{"formula": "Au5CuSn6 intermetallic", "sg": "P-31m", "case": "(10-10)-oriented surface, 12.9 Å slab", "xc": "HSE06", "density of states within about 0.2 eV of the Fermi level [states/eV per atom]": 0.352}
{"formula": "IrAu2Zn6 intermetallic", "sg": "C2/m", "xc": "r2SCAN", "volume [Å³ per atom]": 14.6}
{"formula": "Ca3Ag2Zn7", "sg": "C2/m", "xc": "r2SCAN", "density of states within about 0.4 eV of the Fermi level [states/eV per atom]": 0.426}
{"formula": "Ti3Al", "sg": "P63/mmc", "case": "Ca substituting for Ti, 1 in 18", "xc": "WC", "computed gap between filled and empty levels [eV]": 0.000}